α-cristobalite SiO2(101) with a single-silanol density of 4.9 nm⁻², loss peak (mostly the O-H stretch of OH bonded to Hf and Si) in the infrared difference spectrum (after less before, reacting groups only, field normal to the surface, 20 cm-1 line width) of the step O-Hf(OMe)3* + H2O → O-Hf(OH)(OMe)2* + MeOH (earlier: Hf(OMe)4 monomer binds at O-H and loses OMe as MeOH), 1.6 nm² cell by r2SCAN+rVV10 (remark: not checked against measurements; the product may have lower forms) => integrated IR intensity of a single line as high as the loss peak, per cell 11 km/mol